Task: estimate the SevenNet-l3i5 (machine-learned potential) result for tetragonal Cu₃Pt₄ in I4/mmm.
Answer: Hill shear modulus 62.43 GPa, modulus of elasticity (Hill average) 170.9 GPa, elastic modulus C11 326.9 GPa, elastic modulus C12 156.4 GPa, elastic modulus C13 197.9 GPa and elastic modulus C33 222.6 GPa